Simulation summary

We ran r2SCAN on HSE06 geometries on Pd on the Al site in AlN (charge +1, spin 1, about C3v symmetry, nucleus: Al with 4 N at 1.87 to 1.93 Å, 3.19 Å from the atom with the most spin, mean of 3 alike) (remark: the isotropic part lacks core polarization) and found that its isotropic hyperfine parameter a for ²⁷Al is 3.87 MHz and its ²⁷Al dipolar hyperfine coupling b (A∥ = a_iso + 2b) is 0.51 MHz.
When Na on Al's site in alpha-Al2O3 in R-3c (charge +1, spin 3/2, about C3 symmetry, nucleus: Al with 6 O at 1.85 to 1.97 Å, 2.92 Å from the atom with the most spin, mean of 3 alike) is calculated with PBEsol on HSE06 geometries (remark: the ground state is unsure; the isotropic part lacks core polarization), the isotropic hyperfine parameter a for ²⁷Al is -2.35 MHz and the ²⁷Al dipolar hyperfine coupling b (A∥ = a_iso + 2b) is 0.22 MHz.